DFT results

- B2Al2AsSb3 in Fmm2: DFT-r2SCAN heat of formation 0.16 eV atom⁻¹
- MgVO3 in R-3, FM: DFT-r2SCAN heat of formation -2.77 eV atom⁻¹